First-principles data

Within r²SCAN, glide on (111) with slip vector 1/2[1-10] in HfC [Fm-3m, cubic] (remark: not checked against measurements) is found to have an unstable stacking energy, atoms relaxed only perpendicular to the fault plane of 3639 mJ/m², a normalised shear displacement at the peak of the γ-line, out-of-plane relaxation only of 0.5 and a τ_max (relaxed only along the normal) of 34.70 GPa.